SCAN run on MoRuV₂ (Fm-3m, cubic), at 1.5 GPa (remark: doubtful) finished: Fermi-surface average of vF = 3.137 10⁵ m/s
rev-vdW-DF2 run on WMoSeTe2S (P3m1), +1.5% biaxial strain in the (0001) plane, other dimensions held finished: CBM effective mass = 0.83 mₑ
PW91 run on CoLiNaO₄Ti (Cm, monoclinic), +3% shear strain between [001] and [010] finished: net magnetization = 0.4 μB per atom
PBE run on NbO₂Se₂Ta, freestanding sheet finished: average nearest-neighbour interatomic distance = 2.270 Å, thickness between the outermost atoms = 3.392 Å, cell length a = 3.235 Å, lattice constant b = 5.576 Å, average distance from the O site to its 3 nearest neighbors = 2.101 Å
PBEsol run on GeHf₂O₈Sn (P2, monoclinic) finished: CBM effective mass = 0.49 mₑ
HSE06 run on PbAl2SnO6 (P-3m1), on the lattice of PbAl2GeO6 finished: theoretical band gap Eg = 0.0 eV
PBE run on TiMoC2 (R-3m) finished: D(E) averaged from about 0.2 eV below to about 0.2 eV above EF = 0.340 states/eV per atom, Fermi-surface average of vF = 5.118 10⁵ m/s
GLLB-SC run on AlAs₄Ga₃ (Amm2, orthorhombic), +4.5% shear strain between [100] and [010] finished: theoretical smallest direct gap = 1.055 eV; vs measured: Ga0.75Al0.25As (alloy, F-43m): band gap 1.81 eV (film, 300 K, direct, reflectivity)